GGA-PBEsol predicts that BaSi6N8O in Imm2 (-3.6% biaxial strain in the (001) plane) has a minimum optical phonon frequency ω_min at the Γ point (imaginary modes negative) of 74.18 cm^-1, an average high-frequency dielectric constant of 4.328 and a static refractive index n(0) averaged over directions of 2.080.